{"formula": "a bilayer of α-In2Se3-type In2S3 (fourfold side down) on α-In2Se3-type In2S3 (fourfold side up) sliding from AcBbA BcCaB to AcBbA CaAbC stacking", "case": "at -4% biaxial strain, sites lettered from the bottom, anions in capitals", "xc": "LDA", "remark": "not checked against measurements; a layer's own planes slip at some shifts, so it may keep its form only by symmetry; a change to the β form may be easier than sliding", "interlayer sliding barrier [meV per unit cell]": 14.93, "area-normalized sliding barrier [meV/Å²]": 1.279}
{"formula": "bilayer of α-In2Se3-type Al2Se3 (fourfold side down) sliding from AbBcA BcCaB to AbBcA CaAbC stacking", "case": "anion positions in capital letters, lowest atomic plane first", "xc": "LDA", "remark": "not checked against measurements; rough, as the gap is nearly or fully closed; a change to the β form may be easier than sliding", "sliding barrier (out of AbBcA BcCaB stacking) [meV per unit cell]": 15.82, "sliding barrier per area (out of AbBcA BcCaB stacking) [meV/Å²]": 1.326, "sliding barrier (out of AbBcA CaAbC stacking) [meV per unit cell]": 11.66}
{"formula": "In2Te3 bilayer of the α-In2Se3 type, fourfold side down over fourfold side up, going from AcBbA BcCaB to AcBbA CaAbC stacking by sliding", "case": "anion positions in capital letters, lowest atomic plane first", "xc": "rev-vdW-DF2", "remark": "not checked against measurements; a layer's own planes slip at some shifts, so it may keep its form only by symmetry; sensitive to the choice of valence shells; a change to the β form may be easier than sliding", "interlayer sliding barrier [meV per unit cell]": 25.82, "area-normalized sliding barrier [meV/Å²]": 1.578}